DFT results

Q: What does r2SCAN give for InGa3PBi3 [Amm2]?
A: The formation enthalpy is -0.01 eV/atom.

Q: What does PET-OMat-S (machine-learned potential) give for Ti3S [R-3c]?
A: The formation enthalpy is -0.59 eV/atom.

Q: What does HSE06 give for ordered Mg0.25Zn0.75S [C2/m]?
A: The formation enthalpy is -0.88 eV/atom.

Task: estimate the r²SCAN+rVV10 result for ordered In2S0.5Se0.5 [C2/m].
Answer: formation enthalpy -0.40 eV/atom

Q: What does HSE06 give for La3SeS2 [P-3m1]?
A: The formation enthalpy is -2.31 eV/atom.

Task: estimate the r2SCAN result for Ru6Zn2Si3Ge [I4mm].
Answer: formation enthalpy -0.41 eV/atom

Task: estimate the r2SCAN result for K2AgIrH6 [P-3m1].
Answer: formation enthalpy -0.34 eV/atom

Q: What does PET-OMat-S (machine-learned potential) give for TiMo4Al3 [I4/mmm]?
A: The formation enthalpy is -0.11 eV/atom.